Crystal  Space group  Case  Functional  Remark  Result  expt.
tetragonal Al1 As2 Ga2 P1  I-4m2  +1% biaxial strain in the (001) plane  PBE  doubtful  ⟨ε_∞⟩ 11.80; orientationally averaged refractive index in the long-wavelength limit 3.435  -
tetragonal Ca2 N2 Zn1  I4/mmm  +0.8% biaxial strain in the (001) plane  PBEsol  doubtful  ⟨ε_∞⟩ 6.421; orientationally averaged refractive index in the long-wavelength limit 2.534  -
wurtzite ZnO  -  -  PBE  doubtful  ⟨ε_∞⟩ 5.637  electronic permittivity 3.7 (optical frequencies)
trigonal Se  P3121  +2% biaxial strain in the (0001) plane, other dimensions held  PBE+D3(BJ)  doubtful  ⟨ε_∞⟩ 18.16; orientationally averaged refractive index in the long-wavelength limit 4.262  unstrained Se (P3121): electronic permittivity 6.6 (in the basal plane, crystalline, infrared); unstrained Se (hexagonal, P3121): refractive index 2.5 (in the basal plane, absorption-edge study)